DFT results

Compound & Symmetry & Case & Theory & Remark & Result \\
\hline
MgGeAsP & I2_12_12_1, #24 & - & r2SCAN meta-GGA & - & bulk modulus 66 GPa \\
Al3NP2 & P-4m2 & Te substituting for P (site 3 of 3), 1 in 16 & rev-vdW-DF2 & doubtful & total spin magnetic moment of the cell 0.127 μB; largest local spin magnetic moment μ_spin 0.002 μB \\
Cd4HgSSe4(100) surface & Imm2, #44 & thickness t = 4.3 Å & BLYP & - & E_vac − E_CBM 3.61 eV \\
MgZn2S2Se(100) surface & Imm2, #44 & thickness t = 9.7 Å & BEEF-vdW & - & calculated band-gap energy 2.35 eV \\